Simulation summary

Formula & Space group & Theory & Result \\
\hline
Li2Ca6Sc4O11 & P-3m1, #164 & r2SCAN & ρ_calc 3.45 g/cm3; E_hull (compound itself excluded from the hull) 119 meV atom⁻¹; cohesive energy E_c 5.71 eV/atom; DOS(E_F) 0.23 per eV per atom \\
(NH4)2BiTeF3 & P3m1, #156 & HSE06 & theoretical E_g^dir 2.25 eV \\